First-principles data

Within PBEsol, Cs3BrI2 (C2/m) ((010) biaxial strain, ε = +2%) is found to have a longest Br bond length in the first coordination shell of 3.934 Å and an out-of-plane strain ε⊥ for the (010) orientation of -1.444 %.